Computed values

fluorinated monoclinic HfO2(-111) surface at a F coverage of 18.3 nm⁻², top Hf atom (originally bonded to already come out onto the surface, 6.3 Å from its site, and has 6 F) carrying 1 acnac (the surface has 1 F fewer; acnac = 4-iminopent-2-en-2-olate), surface: rebuilt, cell area: 1.31 nm² / r2SCAN+rVV10 (remark: the surface has many rebuilt forms, and lower ones may exist; the surface is metastable, as it has a lower form) / q_Bader(Hf) 2.80 e / summed ligand Bader charge -0.45 e / outward atomic displacement of Hf -0.55 angstrom / bond length from the Hf atom to its nearest bonded surface atom 2.12 angstrom / no. of Hf-surface bonds left 4